Simulation summary

TeBr2 (space group P1); r2SCAN+rVV10; heat of formation -0.31 eV/atom
Sc2Cr2O7 (space group C2/m); r2SCAN+U; heat of formation -2.86 eV/atom
Ni5Cu2Zn2 (space group P-1); r2SCAN; heat of formation -0.05 eV/atom
C8H11N5O4 (space group P-1); r2SCAN+rVV10; heat of formation -0.42 eV/atom
Fe3RhIr6 (space group P21/m); r2SCAN; heat of formation -0.10 eV/atom
Th2CoAu (space group P21/m); r2SCAN; heat of formation -0.43 eV/atom
Ti6PdSn2 (space group P-62m); r2SCAN; heat of formation -0.35 eV/atom
Hf2NiGa3 (space group Cm); r2SCAN; heat of formation -0.57 eV/atom
scandium tellurite (Sc2(TeO3)3) (space group P63/m); r2SCAN; heat of formation -2.08 eV/atom
TlCuPaTe4 (space group P21/m); r2SCAN+rVV10; heat of formation -0.61 eV/atom
SrCa2Se3 (space group Immm); r2SCAN+rVV10; heat of formation -2.34 eV/atom
CeAmSe3 (space group Cmcm); r2SCAN+rVV10; heat of formation -1.96 eV/atom
PdPt3Ga4 (space group R3); r2SCAN; heat of formation -0.68 eV/atom
MnFe2AlC (space group C2/m); r2SCAN; heat of formation -0.09 eV/atom
Ca2AlTiO6 (space group C2/m); r2SCAN; heat of formation -3.14 eV/atom
Ta4Rh5Ir4 (space group I4/m); r2SCAN; heat of formation -0.59 eV/atom
C13H9N7O8S2Zn (space group C2/c); r2SCAN+rVV10; heat of formation -0.24 eV/atom
BaSrPd4In2 (space group P-6m2); r2SCAN; heat of formation -0.69 eV/atom
Rb2SnBr5Cl (space group I4mm); r2SCAN+rVV10; heat of formation -1.47 eV/atom
PdS2O7 (space group P21/c); r2SCAN; heat of formation -1.06 eV/atom
SrPb2NpO8 (space group Cmmm); r2SCAN; heat of formation -2.01 eV/atom
Ba2YMn3O7 (space group Pmmm); r2SCAN+U; heat of formation -2.69 eV/atom
bromophenylboronic acid (C6H6BBrO2) (space group P-1); r2SCAN+rVV10; heat of formation -0.45 eV/atom
Zr2Cr3Ir (space group Cmcm); r2SCAN; heat of formation -0.27 eV/atom